Calculated properties

Crystal	Symmetry	Functional	Remark	Result
Y₄AgBiS₈	R3m, no. 160	r²SCAN+rVV10	without LO-TO splitting	highest-frequency Γ mode without LO–TO splitting 347 cm⁻¹
Li₆Sr₃Ta₂O₁₁	Pmma, no. 51	DFT-r2SCAN	-	mean Li on-site force constant 73 N/m; mean Sr on-site force constant 142 N/m; mean Ta on-site force constant 581 N/m; mean O on-site force constant 191 N/m